DFT results

Q: What does r²SCAN give for an O atom (bonded to 2 In, 1 Ga and 1 Zn; 2.91 Å from the defect) at an O vacancy (charge +2; the missing O was bonded to 1 In and 2 Zn; nearest metals In at 2.2 Å, Zn at 2.4 Å, Zn at 2.5 Å, Ga at 2.7 Å and Ga at 2.8 Å) in amorphous InGaZnO₄ (a-InGaZnO₄) (remark: such values missed their lab check; a learned potential made the glass)?
A: The nuclear quadrupole coupling constant C_Q of ¹⁷O is -1.61 MHz and the η (EFG) is 0.54.